DFT results

Q: What does HSE06+SOC give for electrons in MgCdTe2 (Pmn21)?
A: The highest power factor normalised by the relaxation time at 900 K with a Seebeck coefficient of magnitude no less than 100 microvolts per K is 7.8 ×10¹⁰ W/(m K² s).

Task: estimate the HSE06+SOC result for electrons as charge carriers in F2 O4 Se1 Sr2 (C2/c).
Answer: largest ratio of power factor to scattering time at 300 K 3.1 ×10¹⁰ W/(m K² s), largest ratio of power factor to scattering time at 600 K 8.4 ×10¹⁰ W/(m K² s) and largest ratio of power factor to scattering time at 900 K 15 ×10¹⁰ W/(m K² s)